{"formula": "bare Ir(111)", "case": "surface Ir atom (bonded to 9 Ir, and to F of the adsorbate; 0.1 Å above the adsorbate-free surface's top heavy atom) beside adsorbed atomic F, coverage 0.98 per nm²", "xc": "PBEsol ΔSCF on r2SCAN+rVV10 geometries", "remark": "its lab check passed, but had no case like this", "core-level Ir 4f7/2 binding energy (from the Fermi level, calibrated to one measured line) [eV]": 60.95, "core-level Ir 4f7/2 binding-energy shift (relative to the substrate's own line) [eV]": 0.14}